With PBEsol+D3, we obtain for Br5 In1 K4 (I4/m) a calculated minimum direct band gap of 2.936 eV.
With HSE12s, we obtain for the (112̄0) facet of ordered In₀.₆Al₀.₄P₀.₂Sb₀.₈ (R3m) (4.4 Å film) a calculated Eg of 1.95 eV.
Calculations on a two-dimensional crystal of Br6 Li2 Re1 (P3̄1m) (1 layer) with r²SCAN+rVV10 (remark: not the ground state) yield an enthalpy of formation of -1.18 eV per atom.
With r²SCAN, we obtain for the (110) facet of Cr5 W1 (C2/m) (11.0 Å film) a surface energy γ of 3.74 J/m2.
Calculations on nitrogen replacing oxygen (N_O) in La3 O1 Sc1 (R3̄m) (1 in 7) with SG4 yield a D(E) averaged from about 0.4 eV below to about 0.4 eV above EF of 1.069 states/eV per atom.
Experiment gives Al1 Cu1 Se4 Sn1 (tetragonal) a band gap of 1.9 eV. With r²SCAN, we obtain for Al1 Cu1 Se4 Sn1 (I4̄) a calculated widest gap in the density of states around EF of 0.954 eV and a calculated HOMO-LUMO energy gap ΔEHL of 0.954 eV.
Calculations on hafnium replacing titanium (Hf_Ti) in Ag4 Te4 Ti1 (I4̄2m) (1 in 4) with PET-MAD-S 1.6 (machine-learned potential) yield a substitution energy E_sub of -0.23 eV.
With LDA, we obtain for Se substituting for O (site 1 of 2) in Ca2ZrPbO6 (R3) (1 in 24) (remark: doubtful: it includes the strain energy of another functional's geometry) a substitution energy E_sub of 5.05 eV.